First-principles data

## Zn2AuPd6 (No. 136)
r²SCAN results
computed band-gap energy (incl. SOC): 0.00 eV

## Pd8TeSe2 (No. 12)
HSE06 results
computed band-gap energy (incl. SOC): 0.00 eV

## CuY2Te4 (No. 227)
HSE06 results
computed band-gap energy (incl. SOC): 0.00 eV

## AgNaSbBr6 (No. 149)
r²SCAN+rVV10 results
computed band-gap energy (incl. SOC): 0.00 eV